We ran PBEsol on monoclinic GaCsSe₂ (C2/c) and found that its total (electronic + ionic) dielectric constant is 9.3. We ran PBEsol on Y2Fe2CSi2 (C2/m) (at 6 GPa) (remark: without LO-TO splitting) and found that its highest-frequency Γ mode without LO–TO splitting is 905 cm⁻¹. We ran optB88-vdW on triclinic SnBa₄GeSeS₇ (P1) and found that its V/N is 29.9 Å³ per atom. We ran optB88-vdW on TiNbVW (F-43m) (+1.5% biaxial strain in the (001) plane) and found that its V/N is 16.2 Å³ per atom.